DFT results

formula; space group; case; measured; method; remark; result
SrPdSb; #187; -; -; DFT (r2SCAN); -; formation enthalpy -1.0 eV/atom
YLaAl4; #216; -; -; DFT (r2SCAN); -; volume 21 Å³/atom
ScTiIr2; #65; -; -; rev-vdW-DF2; -; "density of electronic states g(E) within roughly 0.2 eV on either side of the Fermi level 0.613 states/eV per atom; mean Fermi velocity ⟨v_F⟩ 4.529 10⁵ m/s"
Ni4TiGe3; #229; -; -; r2SCAN+rVV10; -; volume 12 Å³/atom
PbSi4C4Sn; #156; at the lattice parameters of GeSi4C4Sn; -; hybrid DFT (HSE06); -; lowest optical phonon frequency at Γ (imaginary shown as negative) -62.72 cm-1
gamma-GaSe; #160; shear strain of +3% between the [11-20] and [1-100] directions; -; DFT (LDA); -; "strain energy per atom 2.555 meV per atom; tangential stress 1.151 GPa"
GdTeCl; #129; -; -; DFT-PBEsol; -; "G_VRH 33.59 GPa; modulus of elasticity (Hill average) 86.17 GPa; C11 96.39 GPa; C12 57.02 GPa; C13 40.76 GPa; C33 126.0 GPa"
CuZnBi; #63; -; -; r2SCAN+rVV10; doubtful: two programs disagree under rVV10; lattice parameter b 19.23 angstrom
InGa3TlSb5; #160; -; -; DFT (r2SCAN); -; formation enthalpy -0.1 eV/atom
Cs2AlCl5; #107; -; -; r2SCAN+D4; -; static dielectric constant 5
SrCo2O3; #65; -; -; WC; -; calculated E_gap 0.0 eV
Co3PtGeSi3; #146; -; -; DFT-PBEsol; -; calculated E_gap 0.0 eV
Bi4SeTe5; R-3m; +1.6% uniaxial strain along [1-100]; -; r2SCAN+rVV10; -; lowest optical phonon frequency at Γ (imaginary shown as negative) 15.20 cm-1
Na2TiTeO6; #148; -; -; TASK; -; CBM effective mass 0.54 m₀
La3Fe2RuCo6; C2/m; -; -; DFT-PBEsol; doubtful: it relaxed to a cell whose proportions differ from the given one's by over 8%; "density of electronic states g(E) within roughly 0.4 eV on either side of the Fermi level 1.069 states/eV per atom; spin polarization near E_F -32.13 %; G_VRH 42.52 GPa; modulus of elasticity (Hill average) 113.0 GPa; highest Γ-point phonon frequency of the simulation cell 295.1 cm-1; maximum local spin moment 1.869 Bohr magnetons"
Sr5MgSeS5; Cm; -; -; evGW@r2SCAN; -; calculated E_gap 4.3 eV
BaSrSn2S6; #38; -; -; PBE0; -; calculated E_gap 1.6 eV
ScAgS2; #113; -; -; DFT (LDA); -; formation enthalpy -1.3 eV/atom
LaSn2; #141; -; -; r2SCAN+rVV10; -; density of electronic states g(E) within roughly 0.2 eV on either side of the Fermi level 0.455 states/eV per atom
InNbO4; Cmmm; -; -; hybrid DFT (HSE06); -; "volumetric mass density 6.124 g/cm³; avg. NN distance r_NN 1.995 angstrom; unit-cell edge length a 6.735 angstrom; lattice parameter b 6.979 angstrom; unit-cell edge length c 3.135 angstrom; In-site bond length averaged over the 6 nearest neighbours 2.156 angstrom"
Zn2SnSiO6; #146; under biaxial strain of +2.4% in the (11-20) plane; -; CHGNet 0.3.0+D3(BJ) (machine-learned potential); -; volume 10 Å³/atom
KLiCdSe2; I-4m2; -; -; evGW0@r2SCAN; -; calculated lowest direct bandgap 2.860 eV
MgBi2Te4; R-3m; +2.4% shear strain between [0001] and [1-100]; -; SevenNet-l3i5+D3(BJ) (machine-learned potential); -; "strain energy per atom 1.491 meV per atom; tangential stress 0.643 GPa"
Ti6In2O; P4/mmm; -; -; DFT-PBEsol; -; "lowest optical phonon frequency at Γ (imaginary shown as negative) 115.5 cm-1; ρ_ph(300 K) in the ab plane 95.96 μΩ-cm; phonon contribution to the c-axis resistivity at 300 K 109.0 μΩ-cm; electron-phonon mass enhancement parameter λ 0.575; electronic mean free path at T = 300 K 1.787 nm"
CdTe; -; ε_[110] = +1.6%, uniaxial; -; PBEsol+D3; -; lowest optical phonon frequency at Γ (imaginary shown as negative) 156.4 cm-1
TiCuAu; #107; -; -; DFT-PBEsol; -; "volumetric mass density 11.59 g/cm³; avg. NN distance r_NN 2.675 angstrom; unit-cell edge length a 3.278 angstrom; unit-cell edge length c 8.222 angstrom; Cu-site bond length averaged over the 14 nearest neighbours 2.862 angstrom"
SrCa3Te2S2; #65; -; -; DFT (r2SCAN); -; "orientationally averaged effective hole mass (harmonic average) 0.413 m₀; highest Γ-point phonon frequency of the simulation cell 263.5 cm-1; mixing energy relative to SrCa3S4 and SrCa3Te4 in the Cmmm structure 100.5 meV per atom"
Pd5In; #189; at the lattice parameters of Ag5In; -; DFT (r2SCAN); doubtful; "ρ_ph(300 K) in the ab plane 15.17 μΩ-cm; phonon contribution to the c-axis resistivity at 300 K 22.94 μΩ-cm; electron-phonon mass enhancement parameter λ 0.257; electronic mean free path at T = 300 K 10.26 nm"
Cu3Pt; #166; at the lattice parameters of Cu3Ni; unstrained Cu3Pt (disordered fcc (A1), Fm-3m): band gap 0 eV (metallic, no gap); hybrid DFT (HSE06); -; calculated E_gap 0.0 eV
MgCu4P2; P42/mnm; -2.4% biaxial strain in the (001) plane; -; DFT (r2SCAN); -; lowest optical phonon frequency at Γ (imaginary shown as negative) 75.72 cm-1
Al4NP2Bi; #115; at the lattice parameters of Al4NP2Sb; -; DFT (r2SCAN); without LO-TO splitting; highest phonon wavenumber at q = 0 (without LO–TO splitting) 497 cm-1
Al4P3N; #221; -; -; HISS; -; "density of electronic states g(E) within roughly 0.4 eV on either side of the Fermi level 0.159 states/eV per atom; G_VRH 92.87 GPa; modulus of elasticity (Hill average) 228.5 GPa; highest Γ-point phonon frequency of the simulation cell 412.4 cm-1; Poisson's ratio (Hill) 0.230; polycrystalline P-wave velocity 9.117 km/s"